DFT-r2SCAN gives TiAgAl6 (space group P4/mmm, #123) (with the lattice vectors of TiCuAl6) a density of states within about 0.2 eV of the Fermi level of 0.525 states/eV per atom.

DFT-r2SCAN predicts that B4PAsSb2 (space group Pmm2) has an energy of formation of 0.11 eV per atom.

DFT-HSE06 gives Lu6Pb3O2 (space group I4/mmm) (on the lattice of La6Pb3O2) a theoretical band gap of 0.00 eV.

DFT-PBEsol gives Rh2PdZn3 (space group P4/mmm, #123) a bulk modulus of 189 GPa.

DFT-r2SCAN gives CsKMg2As2 (space group P4mm, #99) (with the lattice vectors of CsKMg2P2) a mean distance to the nearest neighbour of 2.947 Å and a mean distance from the As site to its 4 nearest neighbours of 2.682 Å.

PET-OMAD-S (machine-learned potential) gives TiSe (space group P63/mmc) (+1% uniaxial strain along [0001]) a lowest optical phonon at the zone centre (negative if imaginary) of 174.8 cm⁻¹.

PBEsol+DMFT predicts that ordered Nb0.5Ta0.5Al (space group Cmmm, #65) has a largest lasting moment of a d shell in the paramagnet of 0.089 μB, a largest instantaneous moment of a d shell of 1.706 μB and a mass enhancement of the quasiparticles of 1.051.

HISS gives L12 VPd3 (+0.75% strain applied along the [111] axis) (remark: not the ground state; doubtful; without LO-TO splitting) a top optical phonon of 210 cm⁻¹.

DFT-r2SCAN gives Cs3RbH4Se4 (space group P1) a mean electronic relative permittivity of 2.849 and a long-wavelength refractive index (mean over directions) of 1.688.

DFT-HSE06 gives Ti2AgAl8 (space group P4/mmm) a density of states within about 0.4 eV of the Fermi level of 0.308 states/eV per atom.

DFT-HSE06 gives PbZn4Te5 (space group Imm2, #44) a theoretical band gap of 1.66 eV.

PET-OMat-S (machine-learned potential) predicts that Pd2Cd5Ag (space group Cmmm, #65) (remark: doubtful: it relaxed to a cell whose proportions differ from the given one's by over 8%) has a bulk modulus of 80 GPa.